Formula  Symmetry  System  Method  Remark  Highest-frequency Γ mode without LO–TO splitting [cm⁻¹]
Ba3Ti2S7  I4/mmm  -  DFT-PBEsol  without LO-TO splitting  331
Na3P2SbSr3  #189  -  DFT-r2SCAN  without LO-TO splitting  219
phase III KNO3  -  -  DFT-PBEsol  without LO-TO splitting  1370
GeMgRb2Te4  #121  biaxially strained by -0.8% in the (100) plane  DFT-PBEsol  without LO-TO splitting  264